ordered In0.8Ga0.2As0.2Sb0.8 (R3m, No. 160), at 6 GPa by DFT (r2SCAN) => softest optical mode frequency at q = 0 (negative if unstable) 21.99 cm⁻¹
Au1 Cr1 Ni1 Pd1 (Pmmm, No. 47) by optB88-vdW => D(E) averaged from about 0.4 eV below to about 0.4 eV above E_F 0.999 states/eV per atom, DOS spin polarization near E_F 73.93 %, largest local spin magnetic moment μ_spin 2.996 Bohr magnetons